First-principles data

PET-MAD-S 1.6 (machine-learned potential) run on As1 In7 Sb6 (space group R3m, No. 160) finished: mean atomic volume = 34 A^3/atom